crystal & symmetry & method & net moment [μB per atom] \\
\hline
triclinic cobalt iron fluoride CoFeF₆ & P-1 & r²SCAN+U & 0.00 \\
Sr3CoON2 & P4/mmm & r2SCAN & 0.00 \\